Simulation summary

TlCuBeSe2 in Cmme was studied in DD-RSH-CAM, where its bandgap calculated with the DD-RSH-CAM functional equals 1.82 eV. Within DD-RSH-CAM, Pb2LaO3I in Pmma is found to have a bandgap calculated with the DD-RSH-CAM functional of 3.68 eV. Within DD-RSH-CAM, FrSbO3 in R-3 is found to have a bandgap calculated with the DD-RSH-CAM functional of 6.43 eV. Within DD-RSH-CAM, CuAlSiSe$_4$ in I-4 is found to have a bandgap calculated with the DD-RSH-CAM functional of 2.68 eV.